First-principles data

a Ge dangling bond (backed by two Ge and one O) with added H near the interface of HfO2 on Ge(001), 0.3 Å into the Ge from interface 2, the lower (001) face of Ge against HfO2 / HISS (remark: one site in one model; shallow levels aren't counted; a lower structure may be missing) / stable charge across the gap of Ge: 0.00 e
regular Ge-Ge bonding site near the interface of Ge(001) with GeO2, 1.1 Å into the Ge from interface 1, at a site bonded to 3 Ge + 1 O / HSE06 (remark: one site in one model; shallow levels aren't counted) / stable charge across the gap of Ge: 0.00 e
a Si dangling bond (backed by two O and one Ge) with added Cl near the interface of SiO2 on Ge(001), 1.1 Å into the amorphous SiO2 from interface 2 / r2SCAN (remark: one site in one model; shallow levels aren't counted; a lower structure may be missing) / stable charge across the gap of Ge: 0.00 e
Ge dangling bond (backed by two Ge and one O) with P in place of the Ge near the interface of Al2O3 on Ge(001), distance from interface 2 0.2 Å, within Ge, underside (001) face adjoining Al2O3 / HISS (remark: one site in one model; shallow levels aren't counted) / stable charge across the gap of Ge: 0.00 e